DFT results

With RPBE + transition-state theory with a kT/h prefactor, we obtain for a Ga dangling bond (backed by three N) near the interface of SiO2 on the polar faces of GaN (0.7 Å into the GaN from interface 1, the Ga face, (0001), of GaN against SiO2, total charge 0, reaction: among the atoms of Ga-H + H2O, a step that breaks Ga-H and O-H and forms Ga-O, Ga-H and H-H) (remark: one path at one site in one model; a more direct path may be much lower; not checked against measurements) a decadic logarithm of the forward rate constant in 1/s, corrected for zero-point energy, at 125 °C of 1.8 and a decadic logarithm of the forward rate constant in 1/s, corrected for zero-point energy, at 400 °C of 6.6.
With r2SCAN + transition-state theory with a kT/h prefactor, we obtain for a Si dangling bond (backed by two Si and one Ge, a model of the Pb1 centre) near the interface of SiO2 on Si0.5Ge0.5(001) strained to Si (1.0 Å into the Si0.5Ge0.5 from interface 1, total charge 0, reaction: Si-H → H in one of that atom's back bonds) (remark: one path at one site in one model; the same calculation in HSE06 missed its lab check) a decadic logarithm of the forward rate constant in 1/s, corrected for zero-point energy, at 125 °C of -10.7 and a decadic logarithm of the forward rate constant in 1/s, corrected for zero-point energy, at 400 °C of -0.8.